When intermetallic Ti₂WCu (P4/mmm) is calculated with PBEsol, the density of states within about 0.2 eV of the Fermi level is 0.952 states/eV per atom, the mean Fermi velocity is 3.375 10⁵ m/s, the shear modulus (Hill average) is 60.06 GPa, the Young's modulus (Hill average) is 160.5 GPa, the elastic constant C11 is 243.8 GPa and the elastic constant C12 is 153.9 GPa.